At the r2SCAN level, a cobalt dopant on a copper site (Co(Cu)) in Cu2BeSiS4 in I-42m, no. 121 (1-in-10 replacement) shows a net spin moment of the cell of 2 μB and a largest spin moment on one atom of 1.741 μB. According to HSE06, an aluminum dopant on a gallium site (Al(Ga)) (4-fold site) in Ga2Rh2Y in Cmme, no. 67 (1-in-12 replacement) has a density of states within about 0.4 eV of the Fermi level of 0.391 states/eV per atom. At the r2SCAN level, HgN2 in C2/m, no. 12 shows a calculated smallest direct gap of 1.534 eV. According to r2SCAN, YMg4Ca5 in P4/mmm, no. 123 has a lattice constant a of 3.909 Å, a lattice constant c of 21.41 Å, a density of 1.962 g/cm³, a mean distance to the nearest neighbour of 3.458 Å and a shortest distance between two atoms of 3.411 Å.